* hexagonal lanthanum chloride (space group P63/m): PBEsol a-axis length 7.427 Å, cell length c 4.312 Å, density ρ 3.954 g/cc, average nearest-neighbor distance ⟨dNN⟩ 2.916 Å, shortest Cl–neighbor distance in the first coordination shell 2.916 Å, maximum first-shell Cl–neighbour separation r_max 2.931 Å [experiment: a = 7.48, c = 4.38 Å (Y(OH)3 type), density = 3.848 g/cm³ (hexagonal, 298 K, X-ray density)]